DFT results

PBEsol ΔSCF on r2SCAN+rVV10 geometries predicts that a surface O atom (bonded to 2 Hf, and to Hf of the adsorbate; 0.2 Å above the adsorbate-free surface's top heavy atom) beside intact adsorbed HfCl4 on clean m-HfO2(001) (at a coverage of 0.95/nm²) (remark: its lab check passed, but had no case like this; the surface is metastable, as it has a lower form; partly dissociated, with a bond stretched by over 18%; a bond of the surface opens) has a binding energy Eb of the oxygen 1s level with respect to the vacuum level of the surface without adsorbates (calibrated to one measured line) of 536.26 eV and an O 1s core-level shift with respect to the substrate line of 0.08 eV.